Computed values

[PBEsol (partly with r2SCAN force constants) + T-matrix and Boltzmann transport] bixbyite In2O3 (Ia-3), Co on In's site, S6-symmetric In site, charge +1, 1 unpaired electron, no free-carrier scattering, 1e20 defects/cm³ (remark: the same calculation in r2SCAN missed its lab check on dopants that give free carriers; the defect's scattering is probably a little low; leaves out scattering by the defect's spin or reorientation; the change in the bonds probably reaches beyond the atoms calculated; sensitive to a small gap between the defect's levels): lattice thermal conductivity κ_L at 200 K = 19.9 W m-1 K-1, lattice thermal conductivity κ_L at 400 K = 8.78 W m-1 K-1, lattice thermal conductivity κ_L at 600 K = 5.89 W m-1 K-1
[r2SCAN + T-matrix and Boltzmann transport] sapphire (Al2O3), Zr_Al, defect conc. 1E20/cm³, zero charge, 1 unpaired e⁻, directional avg. (remark: this method missed its lab check; leaves out scattering by the defect's spin or reorientation): lattice thermal conductivity κ_L at 200 K = 42.8 W m-1 K-1, lattice thermal conductivity κ_L at 400 K = 20.6 W m-1 K-1, lattice thermal conductivity κ_L at 600 K = 14.3 W m-1 K-1
[r2SCAN + T-matrix and Boltzmann transport] rock-salt MgO, Re_Mg, defect charge -1, concentration 1e20 cm⁻³, carrier-phonon scattering not included (remark: this method missed its lab check on dopants that give free carriers; the defect's scattering is probably a little low): lattice thermal conductivity κ_L at 200 K = 42.5 W m-1 K-1, lattice thermal conductivity κ_L at 400 K = 26.0 W m-1 K-1, lattice thermal conductivity κ_L at 600 K = 18.0 W m-1 K-1
[HSE06 (partly with r2SCAN force constants) + T-matrix and Boltzmann transport] ZnInGaO4 (R3m), Mn on Ga's site, ordered model, neutral, 4 unpaired electrons, 1e20 defects/cm³, averaged over directions (remark: the same calculation in r2SCAN missed its lab check; leaves out scattering by the defect's spin or reorientation; the real, disordered material conducts heat much less well): lattice thermal conductivity κ_L at 200 K = 41.6 W m-1 K-1, lattice thermal conductivity κ_L at 400 K = 16.9 W m-1 K-1, lattice thermal conductivity κ_L at 600 K = 10.5 W m-1 K-1
[r2SCAN + T-matrix and Boltzmann transport] 3C-SiC, Co_C, charge state +2, 1 unpaired electron, off-center Co, resembling a vacancy-interstitial pair, phonon-carrier scattering neglected, defect concentration 1×10²⁰ cm⁻³ (remark: this method missed its lab check on dopants that give free carriers; the defect's scattering is probably a little low; leaves out scattering by the defect's spin or reorientation; may not be converged in the phonon mesh; rough, as a distortion around the defect is nearly unstable): lattice thermal conductivity κ_L at 200 K = 167 W m-1 K-1, lattice thermal conductivity κ_L at 400 K = 117 W m-1 K-1, lattice thermal conductivity κ_L at 600 K = 91.7 W m-1 K-1
[r2SCAN + T-matrix and Boltzmann transport] alpha-Ga2O3 (R-3c), N on O's site, charge +5, N relaxed off the site, like an interstitial beside a vacancy, no free-carrier scattering, 1e20 defects/cm³, averaged over directions (remark: this method missed its lab check on dopants that give free carriers; the defect's scattering is probably a little low): lattice thermal conductivity κ_L at 200 K = 14.7 W m-1 K-1, lattice thermal conductivity κ_L at 400 K = 8.32 W m-1 K-1, lattice thermal conductivity κ_L at 600 K = 6.02 W m-1 K-1
[PBEsol (partly with r2SCAN force constants) + T-matrix and Boltzmann transport] β-Si3N4, Fe_i, neutral defect with 2 unpaired electrons, concentration 1 × 10²⁰ cm⁻³, directionally averaged (remark: the same calculation in r2SCAN missed its lab check; leaves out scattering by the defect's spin or reorientation; may not be converged in the phonon mesh; this method makes the pure crystal's conductivity far too high; rough, as an atom is too loosely held to be harmonic): lattice thermal conductivity κ_L at 200 K = 134 W m-1 K-1, lattice thermal conductivity κ_L at 400 K = 73.7 W m-1 K-1, lattice thermal conductivity κ_L at 600 K = 50.2 W m-1 K-1
[PBEsol (partly with r2SCAN force constants) + T-matrix and Boltzmann transport] zinc-blende AlP (F-43m), La on Al's site, neutral, 1e20 defects/cm³ (remark: the same calculation in r2SCAN missed its lab check; from a small supercell, whose images affect the defect strongly): lattice thermal conductivity κ_L at 200 K = 40.1 W m-1 K-1, lattice thermal conductivity κ_L at 400 K = 25.9 W m-1 K-1, lattice thermal conductivity κ_L at 600 K = 19.0 W m-1 K-1
[PBEsol (partly with r2SCAN force constants) + T-matrix and Boltzmann transport] wurtzite AlN (P63mc), Ce_Al, defect conc. 1E20/cm³, zero charge, 1 unpaired e⁻, directional avg. (remark: the same calculation in r2SCAN missed its lab check; leaves out scattering by the defect's spin or reorientation; sensitive to a small gap between the defect's levels): lattice thermal conductivity κ_L at 200 K = 129 W m-1 K-1, lattice thermal conductivity κ_L at 400 K = 84.9 W m-1 K-1, lattice thermal conductivity κ_L at 600 K = 63.4 W m-1 K-1
[HSE06 (partly with r2SCAN force constants) + T-matrix and Boltzmann transport] zinc-blende AlAs (F-43m), Ta_Al, defect charge +2, concentration 1e20 cm⁻³, carrier-phonon scattering not included (remark: the same calculation in r2SCAN missed its lab check on dopants that give free carriers; the defect's scattering is probably a little low; from a small supercell, whose images affect the defect strongly): lattice thermal conductivity κ_L at 200 K = 32.5 W m-1 K-1, lattice thermal conductivity κ_L at 400 K = 20.8 W m-1 K-1, lattice thermal conductivity κ_L at 600 K = 15.9 W m-1 K-1
[PBEsol (partly with r2SCAN force constants) + T-matrix and Boltzmann transport] diamond (C), W_C, defect charge -1, spin moment 1 μ_B, 1×10²⁰ defects per cm³, phonon-electron scattering not included (remark: the same calculation in r2SCAN missed its lab check on dopants that give free carriers; leaves out scattering by the defect's spin or reorientation; rough, as its electronic state depends on the k-points; rough, as its distortion may be an artifact of one k-point; the force constants are rough; sensitive to a small gap between the defect's levels): lattice thermal conductivity κ_L at 200 K = 378 W m-1 K-1, lattice thermal conductivity κ_L at 400 K = 352 W m-1 K-1, lattice thermal conductivity κ_L at 600 K = 338 W m-1 K-1
[PBEsol (partly with r2SCAN force constants) + T-matrix and Boltzmann transport] wurtzite InN (P63mc), Fe_i, charge state +2, 4 unpaired electrons, free-carrier scattering neglected, defect concentration 1 × 10²⁰ cm⁻³, directionally averaged (remark: the same calculation in r2SCAN missed its lab check on dopants that give free carriers; the defect's scattering is probably a little low; leaves out scattering by the defect's spin or reorientation; the host's gap nearly or wholly closes in this functional): lattice thermal conductivity κ_L at 200 K = 74.0 W m-1 K-1, lattice thermal conductivity κ_L at 400 K = 39.5 W m-1 K-1, lattice thermal conductivity κ_L at 600 K = 27.8 W m-1 K-1
[r2SCAN + T-matrix and Boltzmann transport] ZnTe (F-43m), Si_Zn, neutral, off-site Si, vacancy–interstitial-like, defect concentration 1×10²⁰ cm⁻³ (remark: this method missed its lab check): lattice thermal conductivity κ_L at 200 K = 13.6 W m-1 K-1, lattice thermal conductivity κ_L at 400 K = 8.05 W m-1 K-1, lattice thermal conductivity κ_L at 600 K = 5.60 W m-1 K-1
[r2SCAN + T-matrix and Boltzmann transport] c-BN, H_N, 1 x 10^20 uncharged defects per cm³, hydrogen relaxed away from the ideal site (remark: this method missed its lab check): lattice thermal conductivity κ_L at 200 K = 459 W m-1 K-1, lattice thermal conductivity κ_L at 400 K = 242 W m-1 K-1, lattice thermal conductivity κ_L at 600 K = 209 W m-1 K-1